Simulation summary

Mo(CO)3(a) → Mo(CO)2(a) + CO(a) on the molybdenum (111) surface by RPBE//rev-vdW-DF2 -> activation energy from the adsorbed reactant 0.96 eV
Al(CH<sub>3</sub>CH(CH<sub>2</sub>)CH<sub>3</sub>)2I* → Al(CH<sub>3</sub>CH(CH<sub>2</sub>)CH<sub>3</sub>)2* + I* on the Al-terminated γ-TiAl(110) surface by rev-vdW-DF2 (remark: this method missed its lab check; only an estimate, as no saddle converged) -> activation energy from the adsorbed reactant 0.03 eV, E<sub>a</sub>,app (from the gas-phase reactant) -1.51 eV